First-principles data

Q: What does r2SCAN+rVV10 give for the reaction Hf-N-H* + TaCl5 → Hf-N-TaCl4* + HCl (next cycle's ligand exchange; following N-H* + HfCl4 → N-HfCl3* + HCl and then N-HfCl3* + NH3 → N-HfCl2(NH2)* + HCl and then N-HfCl2(NH2)* + NH3 → N-HfCl(NH2)2* + HCl and then N-HfCl(NH2)2* + NH3 → N-Hf(NH2)3* + HCl; the grafted Hf is bonded to one N and two NH2 of the surface) on β-Si3N4(0001) surface with 6.0 NH2/nm² and 6.0 NH/nm² (1.50 nm² supercell)?
A: The new Ta-N bond length in the product is 1.83 angstrom.